DFT results

When triclinic Co4Pd5PtNi2 (P1, #1) (P1 order with 25% unlike pairs) is calculated with WC (remark: doubtful: it includes the strain energy of another functional's geometry), the energy relative to the P1 ordering with 40% unlike pairs is -9.937 meV/atom.